Computed values

Formula; Space group; Functional; Volume-normalised absorption cross-section of a small spherical particle in water over 400–700 nm [μm²/μm³]; Volume-normalised absorption cross-section of a small spherical particle in water over 700–1350 nm [μm²/μm³]
NdPt₄In; F-43m; r²SCAN; 13; 4.5
SrPt₅Sb₂; Immm; r²SCAN; 22; 5.8
Ni₃ZnB; Pmma; r²SCAN; 17; 5.0
Hf₂PtGa₂; P4/mbm; r²SCAN; 11; 4.3
Zr₆Zn₅In; Immm; r²SCAN; 13; 4.1
ZrTi₂W; P4/mmm; r²SCAN; 14; 4.7
SrPdPtBi₂; P2₁/m; r2SCAN+rVV10; 23; 6.7
BaMg₂Sn₂; P4/nmm; r²SCAN; 11; 8.5
Mg₆Ga₅Sn; Immm; r²SCAN; 8.2; 3.0
ZrFeAl; Imma; r²SCAN; 16; 5.1
SrMg3Zn; P21/m; r²SCAN; 16; 3.5
LaAu₄Ga₄; P4₂/nmc; r²SCAN; 13; 3.8